{"compound": "Ge(110), with one H on each top Ge atom, after adsorbing 26.5 O per nm²", "system": "1.36 nm² cell", "method": "r2SCAN+rVV10", "remark": "a rebuilt layer, which a real surface needn't reach; from a provisional projection", "mean ICOHP for O-Ge pairs where the added O binds to 2 Ge [eV]": -7.46, "average covalent bond order ICOBI between O and Ge for newly added O bonded to 2 Ge": 0.75}